At the r²SCAN+rVV10 with HSE06 band edges level, monolayer tungsten disulfide contacted by nickel disilicide (110) (remark: this method failed a lab check: a barrier's change between two contacts, against spectra) shows an electron barrier of 0.975 eV and a hole barrier of 1.091 eV.
At the r²SCAN+rVV10 level, Au(001) on HfO2(001) (baddeleyite structure) shows a spacing of 2.05 Å.